Simulation summary

PBEsol run on Ba₂C₃CdN₆ (space group C2/m) (remark: doubtful: the cell and its end members may not have kept one structure) finished: mixing energy relative to CdCN₂ and BaCN₂ in the R3̄m structure = 20.40 meV atom⁻¹